formula, symmetry, system, functional, remark, ionization potential [eV]
CuRbO₂, Cmcm, "(100) slab, 7.3 Å thick film", vdW-DF3-opt2, -, 3.77
TlNa₂PO₄, I4̄2m, "(100) slab, 8.4 Å thick film", HISS+SOC, -, 6.97
WSSe, Pmma, "ultrathin sheet, number of layers: 2", HSE06+D3(BJ), -, 5.50
ordered Mg₀.₅Zn₀.₅Sn₂O₃, -, "neutral antisite Mg on the Sn sublattice (site 3 of 4) in a sheet, supercell size: 36 atoms", GGA-PBEsol, doubtful, 5.06